Q: What does DFT-PBEsol give for diffusion of the interstitial O along the Σ9 (221)[1-10] symmetric tilt grain boundary in CsCl-type NiAl (remark: not checked against measurements)?
A: The energy of the defect at the boundary minus that of the same defect in bulk NiAl is -1.84 eV.